First-principles data

1. Li2TiF6 [P42/mnm], +2.4% biaxial strain in the (100) plane: TASK (remark: doubtful: the run may have ended in a false, metastable or unconverged electronic or spin state) hole mass (harmonic mean over directions) 4.304 m_e
2. Sn4Mo3ReW4 [Amm2], under biaxial strain of +1.5% in the (100) plane: r²SCAN+SOC calculated band gap 0.00 eV